First-principles data

r2SCAN gives the (100) surface of BaVO3Br (space group Pnma) a surface energy per unit area of 0.2 J/m2.
r2SCAN predicts that an Ag4MgCd8In3Se15I(1 0 0) slab (space group #6) has a surface energy per unit area of 0.3 J/m2.
r2SCAN predicts that the (131) surface of Ni3PdB2 (space group Fmm2) (no spin) has a surface energy per unit area of 1.9 J/m2.
r2SCAN predicts that a Zr8C5O4(3 0 -2) slab (space group #12) has a surface energy per unit area of 1.5 J/m2.
r2SCAN predicts that a brownmillerite Sr2MnAlO5(2 1 1) slab (remark: may be polar) has a surface energy per unit area of 1.3 J/m2.
r²SCAN+rVV10 gives a Cs3Ga3C16(0001) slab (space group #191) a surface energy per unit area of 0.3 J/m2.
r²SCAN+rVV10 predicts that a La3CTe(1 0 0) slab (space group #221) has a surface energy per unit area of 0.6 J/m2.
r2SCAN gives a Hf2ZrN4(0 0 1) slab (space group #63) a surface energy per unit area of 1.6 J/m2.
r²SCAN+rVV10 gives a Ca2SnTe3(0001) slab (space group #164) a surface energy per unit area of 0.4 J/m2.
r2SCAN predicts that an ordered InAs0.5P0.5(1 0 2) slab (space group #122) has a surface energy per unit area of 0.7 J/m2.
r²SCAN+rVV10 predicts that the (121) surface of AlSbO4 (space group Pna21) (remark: may be polar) has a surface energy per unit area of 2.0 J/m2.
r2SCAN predicts that a Ca3Ge2(0001) slab (space group #148) has a surface energy per unit area of 0.7 J/m2.